Compound	Symmetry	Case	Method	Remark	Result
Sc2AuGa3	P3m1	-	WC	doubtful: it includes the strain energy of another functional's geometry	formation energy from the elements -0.7 eV/atom
orthorhombic Cr1 I1 S1	Pmmn	-	LDA	-	atomic volume 24 Å^3/atom
monoclinic Nb2 Re1 S3 Se3	Cm	-	r2SCAN+rVV10	-	formation energy from the elements -1.0 eV/atom
blue gold (AuIn2)	-	+1.5% axial strain in the [111] direction	WC	-	average DOS within approximately ±0.2 eV of the Fermi level 0.347 states/eV per atom; mean Fermi speed 11.48 10⁵ m/s
monoclinic Co3 Fe2 Mn1	C2/m	-	MEAM (force field)	-	lowest q = 0 optical phonon frequency ν_opt (minus sign if imaginary) 85.13 1/cm
cubic Bi1 Co1 Ti6	Pm-3	pressure: 6 GPa	HSE06	-	calculated band gap Eg 0.0 eV
TaCu2	I4/mmm	-	r²SCAN	doubtful	c-axis length 10.61 Å
tetragonal In1 Pt2 Sb1 Ti2	I-42d	(001)-plane biaxial strain: +1.2%	r²SCAN	doubtful	me* 0.77 m_0
orthorhombic C4H16Cl6N2Pt	Immm	-2.4% axial strain in the [100] direction	r2SCAN+D3(BJ)	-	maximum first-shell bond length around platinum 2.340 Å; mean ε_trans 0.612 %
hexagonal Co1 Ni3	P63/mmc	(0001)-plane biaxial strain: -2.4%	HISS	-	calculated band gap Eg 0.0 eV
tetragonal Ir1 Ta1 Ti2	P42/mmc	-	PET-MAD-S 1.6 (machine-learned potential)	-	θD^el 305.0 K
TaSiNi12Ga2	I4/mmm	-	MACE-MPA-0 (machine-learned potential)	-	second-order elastic constant C44 121.9 GPa; isotropic Poisson ratio (VRH) 0.309; aggregate compressional wave velocity VP 5.655 km/s; transverse wave speed cT in a polycrystalline solid 2.972 km/s; θD^el 437.9 K
monoclinic C1 Cl3 F3 Si1	C2/m	pressure: 2 GPa	DSH	-	calculated band gap Eg 10.4 eV
orthorhombic Ga1 Ir1 La1 Si1	Cmcm	-	mBEEF	-	average DOS within approximately ±0.2 eV of the Fermi level 0.618 states/eV per atom
BaLa2Co	R-3m	-	HSE06	without LO-TO splitting	highest phonon wavenumber at q = 0 (without LO–TO splitting) 146 1/cm
monoclinic Ca1 O8 Sr3 Zn4	Pm	-	SG4	-	calculated band gap Eg 2.1 eV